First-principles data

Formula, System, Method, Remark, Cl-Hf bond distance [angstrom], Adsorbate–surface Cl–Mo bond length [angstrom], Vertical position with respect to the top non-H surface atom prior to adsorption [angstrom]
"Mo(110), with half a layer of O in threefold hollows (2×1)", "Cl atom (in Cl3Hf; bonded to Hf, and to Mo of the surface) of the adsorbed product of the step HfCl4 → HfCl3* + Cl*, coverage 0.89 per nm²", r2SCAN+rVV10, the product may have lower forms, 2.45, 2.59, 1.4